First-principles data

r²SCAN predicts that K3MoH8 [I-42m] has a nearest neighbours (Mo–H) of 1.75 Å and a nearest neighbours (K–H) of 2.63 Å.

r²SCAN gives Sc2MgZn5 [Amm2] a states at the Fermi level per eV per atom of its element (Sc 3d) of 1.08 and a states at the Fermi level per eV per atom of its element (Zn 3d) of 0.010.